GGA-PBEsol predicts that LaZn$_{3}$Si (P4mm, no. 99) has a B$_{0}$ of 87 GPa.